Simulation summary

- Nb1 Si2 in P6222, #180, K_Nb defect: PBEsol on r2SCAN geometries (remark: not checked against measurements) solution energy (against bulk K and bulk Nb) 6.93 eV
- Ir in Fm-3m, Bi on Ir's site: r2SCAN (remark: not checked against measurements) solution energy (against bulk Bi) 2.93 eV
- Rh1 Si1 in Pnma, #62, Sb_Rh defect: PBEsol on r2SCAN geometries (remark: not checked against measurements) solution energy (against bulk Sb and bulk Rh) 4.09 eV
- C1 V1 in Fm-3m, #225, O at a vacancy trap on the V sublattice, O coordination: 5 V, host C off-site, includes vacancy creation, reference states: gaseous O2 for O, pure element for removed V: r2SCAN+rVV10 on rescaled r2SCAN geometries (remark: not checked against measurements; run without spin, though r2SCAN would give the crystal moments) solution energy (without zero-point energy) 1.08 eV, solution energy (with zero-point energy from r2SCAN) 1.10 eV
- C1 Mo1 in P-6m2, #187, Os_Mo defect: optB86b-vdW on r2SCAN geometries (remark: not checked against measurements) solution energy (against bulk Os and bulk Mo) 0.85 eV
- Al2 Au1 in Fm-3m, #225, Sb_Au defect: PBEsol on r2SCAN geometries (remark: not checked against measurements) solution energy (against bulk Sb and bulk Au) 2.05 eV
- Ir1 Si1 in Pnma, #62, F at a vacancy trap on the Si sublattice, Si vacancy creation plus F insertion beside 4 Ir, chemical potentials set by F2 gas and pure silicon: r2SCAN (remark: not checked against measurements) solution energy (without zero-point energy) 1.78 eV, solution energy (with zero-point energy) 1.78 eV
- N5 Ta4 in I4/m, #87, Zn_Ta defect: PBEsol on r2SCAN geometries (remark: not checked against measurements) solution energy (against bulk Zn and bulk Ta) 3.29 eV